{"compound": "CdZnH2F2", "space_group": "No. 65", "method": "PBE", "remark": "doubtful: it includes the strain energy of another functional's geometry", "energy of formation [eV per atom]": -0.89}
{"compound": "GeAl", "space_group": "No. 65", "method": "PBE", "remark": "doubtful: it includes the strain energy of another functional's geometry", "energy of formation [eV per atom]": 0.19}
{"compound": "TaPtTe4", "space_group": "No. 10", "method": "PBE+D3(BJ)", "energy of formation [eV per atom]": -0.21}
{"compound": "Ti2B", "space_group": "No. 227", "method": "PET-OMAD-S (machine-learned potential)", "energy of formation [eV per atom]": -0.25}
{"compound": "MoRu2Co3", "space_group": "No. 156", "method": "PW91", "remark": "doubtful: it includes the strain energy of another functional's geometry", "energy of formation [eV per atom]": 0.18}
{"compound": "ilmenite-type ZnSnO3", "space_group": "R-3", "method": "PBEsol", "energy of formation [eV per atom]": -1.59}
{"compound": "ZnTi2P2Cl2", "space_group": "No. 8", "method": "PBEsol", "energy of formation [eV per atom]": -0.87}
{"compound": "CoTi2", "space_group": "No. 225", "method": "MACE-MPA-0 (machine-learned potential)", "energy of formation [eV per atom]": -0.06}